Calculated properties

Task: estimate the RPBE//r2SCAN+rVV10 result for the etch step *NH + HCl(g) → Cl (on 1 Ga) + *NH-H (HCl splitting its H-Cl bond) on GaN(10-10), with one NH2 on each top Ga and one H on each top N (0.99 nm² cell) (remark: not checked against measurements; a barrierless path may exist; a higher saddle may lie on the way; the saddle covers only a later part of the step; the saddle covers only part of the step).
Answer: ΔE‡_rev 0.20 eV

Q: What does HSE06-D3(BJ)//r2SCAN+rVV10 give for the etch step (*Ge)(*GeH)2GeH + H2O(g) → (*GeH)2GeH(OH) + *GeH (H2O breaking the Ge-Ge back bond) on H-terminated Ge(110) (one H per surface Ge atom) (in-plane cell area of 1.36 nm²) (remark: r2SCAN+rVV10 missed its lab check on barriers; a higher saddle may lie on the way; the saddle covers only a later part of the step; the saddle covers only part of the step)?
A: The ΔE‡_rev is 0.71 eV.